Computed values

GaB2N3 (Amm2); r²SCAN+rVV10; Ga–neighbour distance averaged over the 3 closest atoms: 1.826 Å